Simulation summary

HISS predicts that a regular Si atom (as a self-trapping site) near the interface of SiO2 on the polar faces of 4H-SiC (5.3 Å into the amorphous SiO2 from interface 2, the C face, (000-1), of 4H-SiC against SiO2, at a site bonded to 4 O, Fermi level at the VBM of 4H-SiC) (remark: one site in one model; not checked against measurements) has a formation energy from the neutral site as built (charge 0) of 0.00 eV.